crystal  method  result
Si with 1×10¹⁶ cm⁻³ B at +0.6% strain  VASP (PBEsol)  binding energy 32.9 meV; RMS radius 3.15 nm; T_freeze-out 94.0 K
GaP containing 2×10¹⁶ magnesium atoms/cm³ at a strain of +0.6%  effective-mass theory with HSE06 parameters and dopant level  binding energy 43.5 meV
InP with 4×10¹³ cm⁻³ Zn at +0.6% strain  VASP (r2SCAN)  binding energy 38.0 meV; RMS radius 2.64 nm
Si with 1.5×10¹³ cm⁻³ Ga at +0.42% strain  VASP (r2SCAN)  binding energy 41.7 meV; T_freeze-out 50.5 K
strained GaAs:Ge with N_Ge = 2.3×10¹³ cm⁻³ and ε = +0.6%  effective-mass theory with HSE06 parameters and dopant level  binding energy 25.9 meV; RMS radius 3.67 nm
aluminum-doped silicon (1×10¹⁵ dopant atoms/cm³) subjected to +0.35% strain  VASP (PBEsol)  binding energy 40.7 meV; RMS radius 2.65 nm; T_freeze-out 76.5 K